DFT results

cubic LuAu₂Sn (space group Fm-3m) by DFT (r2SCAN) → bulk modulus 105 GPa
LaAg2 (space group Imma) by DFT-PBE → bulk modulus 57 GPa
cubic Co₃Al (space group Pm-3m) by DFT (r2SCAN) → bulk modulus 155 GPa
orthorhombic K₃CoO₄ (space group Pnma) by r2SCAN+U → bulk modulus 38 GPa